compound; case; functional; remark; result
bare amorphous Al2O3; one impact of a neutral 15 eV Ar atom, normal incidence, aimed 0.1 Å from the highest Al atom, along a line passing 0.10 Å from Al 0.5 Å below the top and 1.69 Å from O at the top, slab at 0 K; r2SCAN molecular dynamics; "one trajectory, not a mean; a learned potential made the glass"; "largest depth attained by Ar along the inward normal from the uppermost host atom (negative above it) -0.83 Å; r_min(projectile–Al) over the trajectory 1.59 Å; r_min(projectile–O) over the trajectory 2.14 Å"
restructured model of amorphous Si3N4 containing NH2 and NH; one impact of a neutral 50 eV Ar atom, θ = 55°, impact parameters 1.34 Å to H at 2.4 Å below the top and 1.36 Å to N at 3.0 Å below the top, T = 0 K; r2SCAN molecular dynamics; "one trajectory, not a mean; a learned potential made the glass"; "largest depth attained by Ar along the inward normal from the uppermost host atom (negative above it) 1.95 Å; r_min(projectile–H) over the trajectory 1.72 Å; r_min(projectile–N) over the trajectory 1.73 Å; r_min(projectile–Si) over the trajectory 1.62 Å; peak recoil kinetic energy of any single Si atom in the slab 3.28 eV; peak recoil kinetic energy of any single N atom in the slab 7.53 eV"
monoclinic HfO2(-111) after fluorination to a coverage of 18.3 F/nm²; one impact of a neutral 75 eV Ar atom, normal incidence (polar angle 0°), impact parameter 0.1 Å to the highest atom (F), 0.08 Å to F 1.8 Å above the top and 0.69 Å to Hf at the top, slab temperature 0 K; PBEsol molecular dynamics; "not checked against measurements; one trajectory, not a mean"; "largest depth attained by Ar along the inward normal from the uppermost host atom (negative above it) -2.15 Å; highest recoil energy among substrate atoms 43.90 eV"
siloxane-terminated bare α-quartz SiO2(0001); one impact of a neutral 50 eV Ar atom, incident along the normal, aimed at a point 0.1 Å from the highest Si atom, on a line that passes 1.57 Å from O at the top and 1.51 Å from O 0.1 Å below the top, slab at 0 K; r2SCAN molecular dynamics; one trajectory, not a mean; "largest depth attained by Ar along the inward normal from the uppermost host atom (negative above it) -0.45 Å; r_min(projectile–O) over the trajectory 1.80 Å; r_min(projectile–Si) over the trajectory 1.35 Å; peak recoil kinetic energy of any single Si atom in the slab 14.68 eV; peak recoil kinetic energy of any single O atom in the slab 16.43 eV"